r2SCAN meta-GGA gives hexagonal Mn$_{3}$Ge [P6$_{3}$/mmc, no. 194] a volume per atom of 13.7 Å3/atom.